Simulation summary

r2SCAN run on Mg4PdCu3 (space group P4/mmm) finished: calculated density = 5.335 g/cc, average distance from each atom to its closest neighbor = 2.709 Å, a-axis lattice constant = 4.438 Å, unit-cell edge length c = 6.231 Å, mean Pd-site bond distance (CN = 8) = 2.715 Å
r2SCAN run on GePb11 (space group P31m) finished: calculated density = 8.123 g/cc, average distance from each atom to its closest neighbor = 2.895 Å, a-axis lattice constant = 8.349 Å, unit-cell edge length c = 7.963 Å, mean Pb-site bond distance (CN = 4) = 2.985 Å
PBEsol run on Ca2CoO3 (space group Immm) finished: calculated density = 4.359 g/cc, average distance from each atom to its closest neighbor = 2.011 Å, a-axis lattice constant = 3.284 Å, b = 3.598 Å, unit-cell edge length c = 12.06 Å, mean Co-site bond distance (CN = 4) = 1.860 Å
rVV10 run on RePt2SSe5 (space group P3m1) finished: calculated density = 8.639 g/cc, average distance from each atom to its closest neighbor = 2.541 Å, a-axis lattice constant = 3.714 Å, unit-cell edge length c = 16.14 Å, mean Re-site bond distance (CN = 6) = 2.586 Å
r2SCAN run on Cu5Pd (space group P4/mmm) finished: calculated density = 9.725 g/cc, average distance from each atom to its closest neighbor = 2.508 Å, a-axis lattice constant = 2.688 Å, unit-cell edge length c = 10.02 Å, mean Cu-site bond distance (CN = 12) = 2.572 Å
r2SCAN run on Ni6BBi2 (space group Fm-3m), +0.5% [110] uniaxial strain finished: calculated density = 11.05 g/cc, average distance from each atom to its closest neighbor = 2.143 Å, shortest bond length from B to its first coordination sphere = 1.972 Å, distance from B to its farthest first-shell neighbor = 1.973 Å, mean lateral strain ε_lat = -0.227 %
PBEsol run on Mn12Si5 (space group R32) finished: calculated density = 6.952 g/cc, average distance from each atom to its closest neighbor = 2.326 Å, a-axis lattice constant = 6.585 Å, unit-cell edge length c = 15.26 Å, average distance from the Si site to its first coordination shell = 2.478 Å
r2SCAN run on Pb3Hg2Se5 (space group R-3m) finished: calculated density = 8.717 g/cc, average distance from each atom to its closest neighbor = 2.985 Å, a-axis lattice constant = 4.255 Å, unit-cell edge length c = 51.66 Å, mean Hg-site bond distance (CN = 6) = 2.920 Å
r2SCAN run on InAl5As5Sb (space group Cm) finished: calculated density = 4.167 g/cc, average distance from each atom to its closest neighbor = 2.484 Å, a-axis lattice constant = 13.68 Å, b = 4.123 Å, unit-cell edge length c = 11.66 Å, conventional unit cell angle β = 115.3 degrees
PBEsol run on Fe8Ag (space group I4/mmm) finished: calculated density = 8.673 g/cc, average distance from each atom to its closest neighbor = 2.401 Å, a-axis lattice constant = 8.563 Å, unit-cell edge length c = 2.897 Å, mean Fe-site bond distance (CN = 12) = 2.590 Å
r2SCAN run on Ag5F4I (space group I4/m) finished: calculated density = 7.167 g/cc, average distance from each atom to its closest neighbor = 2.351 Å, a-axis lattice constant = 7.989 Å, unit-cell edge length c = 5.388 Å
r2SCAN run on PbSnZnSe3 (space group I4mm) finished: calculated density = 6.624 g/cc, average distance from each atom to its closest neighbor = 2.594 Å, a-axis lattice constant = 4.248 Å, unit-cell edge length c = 17.45 Å, average distance from the Se site to its first coordination shell = 2.809 Å
r2SCAN run on CdZn4Se3Te2 (space group Cm) finished: calculated density = 5.517 g/cc, average distance from each atom to its closest neighbor = 2.519 Å, a-axis lattice constant = 13.87 Å, b = 4.187 Å, unit-cell edge length c = 10.33 Å, conventional unit cell angle β = 119.7 degrees
r2SCAN run on TaAg2 (space group P6422) finished: calculated density = 12.59 g/cc, average distance from each atom to its closest neighbor = 2.800 Å, a-axis lattice constant = 4.934 Å, unit-cell edge length c = 7.444 Å, mean Ag-site bond distance (CN = 10) = 2.852 Å
r2SCAN run on Ba2TaGeO6 (space group P4/mmm) finished: calculated density = 7.598 g/cc, average distance from each atom to its closest neighbor = 2.165 Å, a-axis lattice constant = 4.047 Å, unit-cell edge length c = 8.329 Å, mean Ge-site bond distance (CN = 6) = 2.081 Å
r2SCAN run on Tl2Cu2TiSe4 (space group C2/m) finished: calculated density = 7.369 g/cc, average distance from each atom to its closest neighbor = 2.618 Å, a-axis lattice constant = 14.23 Å, b = 3.817 Å, unit-cell edge length c = 7.881 Å, conventional unit cell angle β = 108.7 degrees